DFT results

DFT-HSE06 gives a nanosheet of trigonal HfSnPtS6 [P312] (4-layer slab) an electron affinity of 4.82 eV. r²SCAN+D3(BJ)+SOC predicts that monoclinic SrTeF6 [C2/m] has a volume of 20.9 Å³/atom. DFT-HSE06 predicts that Cu replacing Fe (next to 1 B, 4 Fe, 1 Nb and 4 Ta) in orthorhombic TaNbFe2B2 [Amm2] (1 in every 10 substituted) has a density of electronic states g(E) within roughly 0.4 eV on either side of the Fermi level of 0.241 states/eV per atom, a near-EF spin polarization of -14.53 %, a net spin magnetic moment per cell of 20.55 Bohr magnetons and a largest atomic spin magnetic moment of 3.025 Bohr magnetons. DFT-r2SCAN gives a (101)-oriented tetragonal Nb2Rh surface [I4/mcm] (d_slab = 4.0 Å) a nearest-neighbor distance averaged over all atoms of 2.502 Å, a slab thickness between the outermost nuclei of 2.028 Å and a minimum interatomic distance of 2.458 Å. r²SCAN+rVV10 gives a (100)-oriented monoclinic Hf6C3N2O surface [C2/m] (d_slab = 13.7 Å) a surface energy σ of 2.36 J/m2. DFT-HSE06 predicts that the (11-20) surface of KIrS2 [P-3m1] (3.7 Å film) has an electron affinity of 2.65 eV. vdW-DF-cx predicts that Si replacing Al in cubic TiRuRhAl [F-43m] (1 in every 8 substituted) has a density of electronic states g(E) within roughly 0.4 eV on either side of the Fermi level of 0.366 states/eV per atom. DFT-r2SCAN predicts that Ta2Nb2TiC5 [C2/m] has a volume of 11.0 Å³/atom. DFT-r2SCAN gives the neutral Sn vacancy (site 2 of 2) in orthorhombic Pb5Sn3Te8 [Cmmm] (32-atom supercell, referenced to the pure elements) a formation energy E_f of 1.30 eV. DFT-r2SCAN gives a (010)-oriented monoclinic Al2B2N3As surface [Cm] (d_slab = 6.6 Å) a calculated min. direct gap of 1.282 eV. DFT-HSE06 predicts that the (110) surface of W5As4 [I4/m] (20.3 Å film) has a vacuum work function of 4.14 eV. DFT-PBEsol gives a neutral O interstitial in trigonal Ag5Pb2O6 [P-31m] (39-atom supercell, referenced to the pure elements) a formation energy E_f of 0.95 eV. DFT-HSE06 predicts that orthorhombic Sc4SnGeO4 [Cmmm] has a density of electronic states g(E) within roughly 0.4 eV on either side of the Fermi level of 0.130 states/eV per atom. PET-OMat-S (machine-learned potential) gives Co2Pd3Pt5Cu6 [P1] a bulk elastic modulus of 177 GPa. PBEsol+DMFT gives tetragonal V2Al [I4/mmm] a largest persistent d-electron local moment in the paramagnet of 0.313 Bohr magnetons, a largest unscreened (instantaneous) d-shell local moment of 1.916 Bohr magnetons and a quasiparticle mass enhancement of 1.365. N12 predicts that Ag replacing Ir in rhombohedral Sr4IrO6 [R-3c] (1 in every 4 substituted) (remark: doubtful: it includes the strain energy of another functional's geometry) has a substitution energy of 2.42 eV. DFT-r2SCAN predicts that Ge replacing Sn in cubic Ti3Sn [Pm-3m] (1 in every 8 substituted) has a substitution energy of -0.41 eV. HSEsol gives a film, in (11-20) orientation, of LiCrSe2 (thickness ≈ 7 Å, indexed as {110} in the underlying cubic cell) a net spin moment of 0.75 μB per atom. TPSSh predicts that monoclinic PbCd3S3Se [Cm] has a calculated widest DOS gap near the Fermi level EF of 1.285 eV and a calculated energy gap between occupied and unoccupied states of 1.285 eV. DFT-r2SCAN gives a nanosheet of HfS2Cl2 a valence band maximum below the vacuum level of 6.37 eV. DFT-r2SCAN predicts that a (001)-oriented orthorhombic SrLaAu3 surface [Cmcm] (d_slab = 4.6 Å) has a vacuum work function of 3.46 eV. DFT-HSE06 gives Ca8Mg2Rh [C2/m] a calculated band gap of 0.00 eV. WC predicts that orthorhombic AlInCu [Ima2] has a density of electronic states g(E) within roughly 0.4 eV on either side of the Fermi level of 0.352 states/eV per atom. DFT-r2SCAN gives a neutral Ni antisite on the Mn site (next to 4 Co and 4 Ni) in tetragonal Mn4Co3Ni [P4/mmm] (periodic cell with 32 atoms) a density of electronic states g(E) within roughly 0.4 eV on either side of the Fermi level of 0.659 states/eV per atom, a near-EF spin polarization of 45.08 %, a net spin magnetic moment per cell of 67.32 Bohr magnetons and a largest atomic spin magnetic moment of 3.488 Bohr magnetons. DFT (LDA) predicts that a nanosheet of monoclinic BiSb3Te6 [Pm] (2-layer slab) has an electron affinity of 4.64 eV. DFT-HSE06 predicts that orthorhombic Y3ScGe8 [C222] has a calculated band gap of 0.00 eV. BEEF-vdW gives a film, in (110) orientation, of NbMo (~9 Å thick) a vacuum work function of 4.57 eV. DFT-PBEsol gives Co substituting for Ni in L12 MnNi3 [Pm-3m] (1 in 24) a length of lattice vector a of 3.503 Å, a mean dopant-site bond length (CN = 12) of 2.472 Å and a relative variation of the volume per atom of -0.158 %. DFT-r2SCAN predicts that the neutral Na vacancy in cubic Na3PoF [Pm-3m] (40-atom supercell, referenced to the pure elements) has a formation energy E_f of 2.36 eV. DFT-PBEsol predicts that a (11-20)-oriented trigonal Ta4Al2CN surface [P-3m1] (d_slab = 6.0 Å) has a vacuum work function of 3.87 eV. DFT-HSE06 predicts that the neutral Al vacancy (site 1 of 2) in orthorhombic InAl3N4 [Amm2] (periodic cell with 32 atoms) (remark: doubtful: the moment doesn't fit the electron count, so bands are partly filled on this k-mesh) has a calculated widest DOS gap near the Fermi level EF of 1.270 eV, a calculated energy gap between occupied and unoccupied states of 0.000 eV, a net spin magnetic moment per cell of 2 Bohr magnetons and a largest atomic spin magnetic moment of 0.629 Bohr magnetons. DFT-PBEsol gives tetragonal LiAgF2 [P4/mmm] a volume of 12.9 Å³/atom.